Computed values

The reaction Ru(acac)3 → C15H20O6Ru* + H* (by C-H scission; Ru(acac)3 = tris(acetylacetonato)ruthenium) on bare Pt(111) surface (cell footprint 1.67 nm², gas pressure set to 10 Pa) was studied in transition-state theory on rev-vdW-DF2//r2SCAN+rVV10 (remark: this method missed its lab check on sticking probabilities; assumes that the H is carried off; its electronic state is in doubt; the adsorbed molecule has a nearly broken bond), where its base-10 logarithm of the per-site net rate in s⁻¹ at 150 °C, assuming no competing reactions equals -1.6, its base-10 logarithm of the per-site net rate in s⁻¹ at 250 °C, assuming no competing reactions equals 1.0, its base-10 logarithm of the per-site net rate in s⁻¹ at 350 °C, assuming no competing reactions equals 2.6 and its base-10 logarithm of the per-site net rate in s⁻¹ at 450 °C, assuming no competing reactions equals 1.9.

Within transition-state theory on r2SCAN+rVV10, the reaction [C6H6N]* + ZrCl4 → Cl* + [C6H6N]ZrCl3 at a full inhibitor layer of aniline (bound by aniline + OH* → C6H6N* + H2O; 4.2 per nm²), less one molecule per cell, on OH-terminated amorphous HfO2 (6.7 OH nm⁻²) (cell footprint 1.19 nm², gas pressure set to 10 Pa) (remark: not checked against measurements; from a constrained structure, not a true saddle; one patch of a glass that a learned potential made; the constraint may raise the top; the products lie above the transition state; with estimated vibrations) is found to have a log₁₀ of the Arrhenius prefactor for the surface reaction starting from the adsorbed state, in s⁻¹, at 250 °C of 13.1 and a decadic logarithm of the rate coefficient in s⁻¹ for reaction out of the adsorbed state at 250 °C of -0.6.

The reaction O-[C5H10F3Si]* + Ru(EtCp)2 → O-Ru(EtCp)* + [C5H10F3Si]EtCp (Ru(EtCp)2 = bis(ethylcyclopentadienyl)ruthenium) at a full inhibitor layer of (dimethylamino)dimethyl(3,3,3-trifluoropropyl)silane (bound by SiMe2(C2H4CF3)(NMe2) + H* → SiC5H10F3* + C2H7N; 2.1 per nm²) on amorphous SiO2 with 4.1 OH per nm² (1.45 nm² cell, gas at 10 Pa) was studied in transition-state theory on HSE06-D3(BJ)//r2SCAN+rVV10 (remark: not checked against measurements; a higher saddle may lie on the way; one patch of a glass that a learned potential made; the slab has a lower form; with estimated vibrations), where its base-10 logarithm of the per-site net rate in s⁻¹ at 150 °C, assuming no competing reactions equals -40.4, its base-10 logarithm of the per-site net rate in s⁻¹ at 250 °C, assuming no competing reactions equals -32.6 and its base-10 logarithm of the per-site net rate in s⁻¹ at 350 °C, assuming no competing reactions equals -27.8.

Within rev-vdW-DF2//r2SCAN+rVV10, the reaction SiH2(NEt2)2 → C8H21N2Si* + H* (by C-H scission; SiH2(NEt2)2 = bis(diethylamino)silane) at a full inhibitor layer of butanethiol (bound by BuSH → C4H9S* + ½ H2; 5.7 per nm²) on bare Ru(0001) surface (1.57 nm² surface unit cell) (remark: not checked against measurements; a higher saddle may lie on the way; an unconfirmed saddle; the inhibitors move aside, over an unknown barrier) is found to have an ETS relative to the separated reactants of 2.69 eV, a transition-state energy relative to the adsorbed state of 3.22 eV and a change in transition-state energy due to the inhibitor (inhibited − uninhibited, most favorable site on each) of 5.73 eV.

Within transition-state theory on rev-vdW-DF2//r2SCAN+rVV10, the reaction Mo(PhEt)* + H2 → Mo(H2)* + PhEt on amorphous WO3 with 4.1 OH per nm² (a model of tungsten's native oxide), carrying the product of Mo(PhEt)2 → Mo(PhEt)* + PhEt (cell footprint 1.46 nm², gas pressure set to 10 Pa) (remark: not checked against measurements; a lower path may exist; from a constrained structure, not a true saddle; one patch of a glass that a learned potential made; the precursor's own reaction is doubtful; with estimated vibrations) is found to have a base-10 logarithm of the per-site net rate in s⁻¹ at 150 °C, assuming no competing reactions of -9.2, a base-10 logarithm of the per-site net rate in s⁻¹ at 250 °C, assuming no competing reactions of -6.7, a base-10 logarithm of the per-site net rate in s⁻¹ at 350 °C, assuming no competing reactions of -5.0 and a base-10 logarithm of the per-site net rate in s⁻¹ at 450 °C, assuming no competing reactions of -3.7.

Tetrakis(dimethylamido)hafnium adsorbed on a full inhibitor layer of butanethiol (bound by BuSH → C4H9S* + ½ H2; 7.0 per nm²), less one molecule per cell, on bare Rh(111) surface (cell footprint 0.99 nm², gas pressure set to 10 Pa) was studied in transition-state theory on optB88-vdW//r2SCAN+rVV10 (remark: not checked against measurements; its electronic state is in doubt; r2SCAN+rVV10's magnetism here may be an artefact; the reference layer relaxed to a lower form; with estimated vibrations), where its base-10 logarithm of the equilibrium fractional coverage of the intact adsorbate at 250 °C, without reactions equals -7.5.

H2 adsorbed on a full inhibitor layer of 1-hexyne (bound by BuCCH → C6H9* + ½ H2; 5.4 per nm²) on bare W(110) surface (1.48 nm² surface unit cell) was studied in r2SCAN+rVV10 (remark: this method missed its lab check on layers' densities and losses), where its adsorption energy for molecular (undissociated) adsorption, negative if favourable equals -0.02 eV.

Within transition-state theory on HSE06-D3(BJ)//r2SCAN+rVV10, the reaction N-H* + Hf(OtBu)4 → N-Hf(OtBu)3* + tBuOH (Hf(OtBu)4 = tetrakis(tert-butoxo)hafnium) on amorphous Si3N4 with F and NH surface densities of 4.3 and 4.3 nm⁻², respectively (cell footprint 1.16 nm², gas pressure set to 10 Pa) (remark: r2SCAN+rVV10 missed its lab check on sticking probabilities; crowded by its periodic images; its edge-sharing tetrahedra may be unusually reactive; one patch of a glass that a learned potential made; the slab has a lower form) is found to have a base-10 logarithm of the per-site net rate in s⁻¹ at 150 °C, assuming no competing reactions of 2.3, a base-10 logarithm of the per-site net rate in s⁻¹ at 250 °C, assuming no competing reactions of 0.8, a base-10 logarithm of the per-site net rate in s⁻¹ at 350 °C, assuming no competing reactions of -0.2 and a base-10 logarithm of the per-site net rate in s⁻¹ at 450 °C, assuming no competing reactions of -0.9.

Within r2SCAN+rVV10, the reaction C6H6N* + H2 → aniline + H* at a full inhibitor layer of aniline (bound by aniline + OH* → C6H6N* + H2O; 2.7 per nm²) on amorphous MoO3, OH coverage 4.1 nm⁻² (native MoOx model) (1.46 nm² surface unit cell) (remark: this method missed its lab check on layers' densities and losses; a lower path may exist; a structure isn't fully relaxed; one patch of a glass that a learned potential made) is found to have a transition-state energy relative to the adsorbed state of 1.85 eV and an ETS relative to the separated reactants of 1.78 eV.

Within HSE06-D3(BJ)//r2SCAN+rVV10, the reaction O-H* + HfCl4 → O-HfCl3* + HCl at a full inhibitor layer of aniline (bound by aniline + OH* → C6H6N* + H2O; 4.9 per nm²), less one molecule per cell, on hydroxylated (0001) surface of wurtzite ZnO with 5.6 bridging OH groups per nm² (1.44 nm² surface unit cell) (remark: not checked against measurements; other bonds change too; the polar slab has an unscreened field; the reference layer relaxed to a lower form) is found to have a reaction energy including product desorption, relative to the separated reactants of 0.52 eV.

The reaction MoCl5 → MoCl5* (between the inhibitors) at a full inhibitor layer of butanethiol (bound by BuSH → C4H9S* + ½ H2; 5.6 per nm²), less one molecule per cell, on bare Cu(110) surface (cell footprint 1.08 nm², gas pressure set to 10 Pa) was studied in transition-state theory on rev-vdW-DF2//r2SCAN+rVV10 (remark: not checked against measurements; from a constrained structure, not a true saddle; the adsorbed precursor is ionized, so this holds only at about one per cell; the inhibitors move aside, over an unknown barrier; the top may be a constrained point on the way into the layer; with estimated vibrations), where its decadic logarithm of the rate coefficient in s⁻¹ for reaction out of the adsorbed state at 400 °C equals 8.2.

Mo(CO)6 adsorbed on a full inhibitor layer of 1-hexyne (bound by BuCCH → C6H9* + ½ H2; 5.6 per nm²), less one molecule per cell, on bare (100) face of TiN (1.78 nm² surface unit cell) was studied in optB88-vdW//r2SCAN+rVV10 (remark: not checked against measurements), where its adsorption energy for molecular (undissociated) adsorption, negative if favourable equals -0.79 eV.

Within r2SCAN+rVV10, the reaction RuCpEt(CO)2 → C9H9O2Ru* + H* (by C-H scission; RuCpEt(CO)2 = dicarbonyl(cyclopentadienyl)(ethyl)ruthenium) on OH-terminated wz-CoO(0001), 5.7 bridge-bonded OH per nm², a model for cobalt's native oxide (1.40 nm² surface unit cell) is found to have a Bader net atomic charge of the reacting Co at the saddle point of 1.25 e, a Bader net atomic charge of the reacting O at the saddle point of -1.22 e, a Bader net atomic charge of the reacting C at the saddle point of -0.46 e and a Bader net atomic charge of the reacting H at the saddle point of 0.41 e.

Mo(CO)6 adsorbed on a full inhibitor layer of trimethoxy(phenyl)silane (bound by SiPh(OMe)3 + H* → SiC8H11O2* + CH4O; 1.8 per nm²), less one molecule per cell, on OH-terminated amorphous Al2O3 (7.2 OH nm⁻²) (1.11 nm² surface unit cell) was studied in transition-state theory on optB88-vdW//r2SCAN+rVV10 (remark: not checked against measurements; one patch of a glass that a learned potential made; the slab has a lower form; with estimated vibrations), where its kB T² d ln k_des/dT for molecular desorption at 250 °C equals 0.95 eV, its decadic logarithm of the molecular desorption rate constant in s⁻¹ at 150 °C equals 6.0, its decadic logarithm of the molecular desorption rate constant in s⁻¹ at 250 °C equals 8.2 and its decadic logarithm of the molecular desorption rate constant in s⁻¹ at 350 °C equals 9.7.

Within transition-state theory on HSE06-D3(BJ)//r2SCAN+rVV10, the reaction MoOCl(μ-O)* + H2 → MoHCl(OH)(μ-O)* on Si(100)-(2×1), with one H on each dimer atom, carrying the product of Si-H* + MoO2Cl2 → Si-MoO2Cl* + HCl (with one of its O inserted into a bond of the surface) (cell footprint 1.18 nm², gas pressure set to 10 Pa) (remark: not checked against measurements; a barrierless path may exist; a spin crossing wasn't calculated; a structure isn't fully relaxed; its electronic state is in doubt; the path was followed in a higher electronic state; the precursor's own reaction is doubtful) is found to have a log10 of forward reaction events per site per second at 250 °C, disregarding the reverse reaction of -5.5.

MoCl5 adsorbed on a full inhibitor layer of benzenethiol (bound by PhSH → C6H5S* + ½ H2; 2.0 per nm²), less one molecule per cell, on bare Mo(110) (1.54 nm² cell, gas at 10 Pa) was studied in transition-state theory on optB88-vdW//r2SCAN+rVV10 (remark: not checked against measurements; its electronic state is in doubt; with estimated vibrations), where its base-10 logarithm of the equilibrium fractional coverage of the intact adsorbate at 400 °C, without reactions equals 0.0.